{"compound": "monoclinic Hf₀.₅Zr₀.₅O₂, space group P21/c, with Ga on 12.5% and Ta on 12.5% of cation sites", "system": "stress-free, one quasi-random Hf12Zr12Ga4Ta4O64 cell", "method": "HSE06 hybrid DFT", "mean static dielectric constant at fixed strain": 19.5, "minimum principal value of the static relative permittivity tensor at fixed strain": 16.6, "middle principal static relative permittivity at fixed strain": 20.0, "highest principal static k value at fixed strain": 21.8}
{"compound": "(111) slab in vacuum with 5 cation layers cut from bulk rhombohedral HfO₂ (space group R3)", "system": "indexed on a 5.1 × 5.1 × 5.1 Å cell, with 2 H2O taken up on each face per 44 Å² cell, faces named by its polarization as cut", "method": "r²SCAN+rVV10", "remark": "not checked against measurements; the film left that phase as it relaxed, and what it became depends on the search; sensitive to the arrangement of H; the k-mesh can miss a band edge", "ionization energy at the positive polar face [eV]": 6.80, "ionisation potential at the negatively polarised face [eV]": 6.80, "EA of the positively polarized surface [eV]": 1.77, "E_ea (negatively polarised face) [eV]": 1.77, "calculated bandgap energy (counting any surface states) [eV]": 5.03}
{"compound": "surface reaction cyclo[CH₂CH₂CH₂CH₂CH₂](ads) → cyclo[CH₂CH₂CH₂CH₂CH](ads) + H(ads) on Ir(111)", "method": "rev-vdW-DF2", "transition-state C–H bond length for the bond being broken [Å]": 1.57, "magnitude of the TS imaginary frequency with the slab atoms held fixed [cm-1]": 804, "net atomic Bader charges summed over the adsorbate in the transition state [e]": 0.10, "zero-point vibrational energy correction to the forward reaction barrier [eV]": -0.09}
{"compound": "H-terminated Si(100)-(2×1), one H per surface dimer atom", "system": "reaction Ge2H6 → GeH2(GeH3)* + H* (opening one of the surface's Si-Si bonds), 1.18 nm² cell", "method": "ωB97M-V//r²SCAN+rVV10", "remark": "r2SCAN+rVV10 missed its lab check on barriers", "barrier height measured from the adsorbed state [eV]": 2.64, "ΔE_TS (vs. separated reactants) [eV]": 2.14}
{"compound": "samarium-doped tetragonal ZrO₂ (space group P42/nmc) with Sm on 18.8% of its cation sites and compensating vacancies on 4.69% of its O sites", "system": "stress-free, one quasi-random Zr26Sm6O61 cell", "method": "DFT-LDA", "remark": "not checked against measurements; the tetragonal cell is distorted, and is tetragonal only on average; nearer to cubic than to tetragonal", "shortest cell edge in the pseudocubic setting [Å]": 5.106, "second-longest pseudocubic lattice parameter [Å]": 5.111, "longest cell edge in the pseudocubic setting [Å]": 5.115}
{"compound": "3C-SiC (F-43m) containing 1.5×10²¹ cm⁻³ of substitutional In_C (3.12% of the C sublattice)", "system": "periodic array of neutral dopants, at the undoped r2SCAN lattice, no spin-orbit coupling", "method": "r2SCAN meta-GGA", "remark": "not checked against measurements", "band velocity relative to the undoped band's (corrected for the array's band folding, valence band, at the level that one hole per dopant would reach)": 0.93, "surviving spectral weight of the unfolded band (VB, at the energy for 1 hole/dopant) [%]": 68, "share of the band on In (valence band, at the level that one hole per dopant would reach) [%]": 1.0, "share of the band on the replaced atom before doping (valence band, at the level that one hole per dopant would reach) [%]": 2.3}
{"compound": "bixbyite In2O3", "space_group": "Ia-3", "system": "vacancy of In, charge 0, spin 1/2, on the In site with 6 O at a mean 2.19 Å, about C2 symmetry, nucleus: In with 5 O at 2.09 to 2.19 Å, 2.51 Å from the atom with the most spin, mean of 2 alike", "method": "HSE06 hybrid DFT", "quadrupolar coupling constant C_Q of ¹¹⁵In [MHz]": 294, "η_EFG": 0.21, "atomic spin population (Voronoi partitioning) [electrons]": -0.001, "site-projected net spin of s character (PAW sphere) [electrons]": -0.001, "site-projected net spin of p character (PAW sphere) [electrons]": -0.001, "atomic d spin population ρ_d (PAW sphere) [electrons]": 0.001}
{"compound": "a 4-atom Ta cluster on Mo(110)", "system": "lowest heaped or upright form", "method": "r²SCAN+rVV10", "shortest intracluster Ta–Ta distance [Å]": 2.56, "nearest-neighbour distance to surface Mo [Å]": 2.56, "overall charge state of the cluster from Bader charge analysis [e]": 0.80, "net spin magnetisation of the cluster by Hirshfeld partitioning [μ_B]": 1.4, "cluster/support interaction energy with the isolated cluster kept at its adsorbed geometry (positive for attraction) [eV]": 13.66}
{"compound": "tetragonal CuAl₂", "space_group": "I4/mcm", "system": "freestanding 0.99-nm-thick (110)-oriented thin film, 9 atomic layers, both faces Al-terminated and cut 1.35 Å above the next Al layer, with 4.9 N atoms/nm² adsorbed in an ordered layer on the top face, 300 K, current along [001]", "method": "RPBE on rescaled r²SCAN geometries", "remark": "not checked against measurements", "conductance per unit width in the ballistic limit [G₀/nm]": 6.54, "ballistic conductance per unit area [×10¹⁵ S/m²]": 0.502, "Sharvin conductance per unit area relative to the bulk value": 0.445, "bulk-normalized conductivity (CRTA, same τ as bulk)": 0.228, "G_bal/G_bal,clean along the same crystal direction": 0.557}
{"compound": "the gas-phase dissociative electron attachment e⁻ + Ge(NH2) → Ge + NH2⁻", "method": "B2GP-PLYP-D3(BJ)//ωB97X-D3(BJ)", "remark": "not checked against measurements; an atom's spin-orbit lowering may be too small", "thermodynamic threshold energy at 0 K [eV]": 3.00}
{"compound": "AlH(CH₃)₂* → AlH(CH₃)* + CH₃* on Ru-precovered, Al-terminated RuAl(100) (22.3 Ru/nm²)", "system": "1.07 nm² cell", "method": "rev-vdW-DF2", "remark": "the barrier may be far too high, as the path may not begin at the reactant's lowest pose; the program warned about an electronic state; the layer is metastable; further bonds break past the saddle", "transition-state Al–C bond length for the bond being broken [Å]": 2.68, "magnitude of the TS imaginary frequency with the slab atoms held fixed [cm-1]": 118, "net atomic Bader charges summed over the adsorbate in the transition state [e]": 0.55, "zero-point vibrational energy correction to the forward reaction barrier [eV]": -0.08}
{"compound": "NH₂/NH-terminated amorphous Si₃N₄ (4.3 NH₂/nm², 4.3 NH/nm²)", "system": "reaction N-H* + Ru(tmm)(CO)3 → N-Ru(CO)3(tmm·H)* (Ru(tmm)(CO)3 = tricarbonyl(trimethylenemethane)ruthenium) at a full inhibitor layer of benzotriazole (bound by benzotriazole + NH2* → C6H4N3* + NH3; 3.4 per nm²), 1.16 nm² cell, gas at 10 Pa", "method": "transition-state theory on HSE06-D3(BJ)//r²SCAN+rVV10", "remark": "not checked against measurements; a higher saddle may lie on the way; from a constrained structure, not a true saddle; its edge-sharing tetrahedra may be unusually reactive; one patch of a glass that a learned potential made; the product can fall back, so it assumes a further step that takes 1 s; the slab has a lower form; the true top may be higher; with estimated vibrations", "log10 of the net turnover frequency in s⁻¹ at 150 °C, neglecting competing reactions": -36.9, "log10 of the net turnover frequency in s⁻¹ at 250 °C, neglecting competing reactions": -32.4, "log10 of the net turnover frequency in s⁻¹ at 350 °C, neglecting competing reactions": -29.4}